interstitial F in a stack of monoclinic HfO2(001) between TiN(111) electrodes (1.3 Å from the electrode's outer plane at interface 1, 6.3×10¹³ per cm²) was studied in PBEsol (remark: one site in one model; the oxide holds a little charge at the Fermi level; only its sign was checked against measurements), where its electron Schottky barrier shift (positive if the effective work function rises) equals -0.06 eV.